Simulation summary

Q: What does HSE06 give for BeCN2 (No. 119)?
A: The net magnetic moment μ is 0.0 Bohr magnetons per atom.

Q: What does r2SCAN+rVV10 give for Na2Si5B50O18 (P1)?
A: The atomic volume is 9 Å³ per atom.

Task: estimate the r2SCAN result for Li2ZnO2 (No. 60).
Answer: net magnetic moment μ 0.0 Bohr magnetons per atom

Task: estimate the r2SCAN result for CsCl-type NdZn (remark: 4f moments left out).
Answer: net magnetic moment μ 0.0 Bohr magnetons per atom

Q: What does r2SCAN give for TaNb2Os4Ir (No. 65)?
A: The heat of formation is -0.3 eV per atom.

Task: estimate the HSE06 result for MgMn2Bi2 (No. 134).
Answer: HSE06 band gap 0.00 eV

Task: estimate the PBEsol+DMFT at 600 K, paramagnetic result for FeVO3 (No. 148) (double counting: following, kelvin: 600).
Answer: maximum persistent local magnetic moment along one axis in the paramagnetic state (DMFT) 4.7 Bohr magnetons

Q: What does r2SCAN+U give for FeOsCl6 (No. 148)?
A: The crystal density is 4.40 g/cc.

Task: estimate the r2SCAN result for Ti9N (No. 193).
Answer: net magnetic moment μ 0.0 Bohr magnetons per atom

Task: estimate the r2SCAN+U result for CrMoF6 (No. 14).
Answer: theoretical minimum direct energy gap 2.61 eV

Q: What does r2SCAN give for Mo2ReO6 (No. 136)?
A: The theoretical band gap Eg is 0.0 eV.

Task: estimate the r2SCAN+rVV10 result for Si2B3O4S3 (No. 12).
Answer: bulk modulus B 56 GPa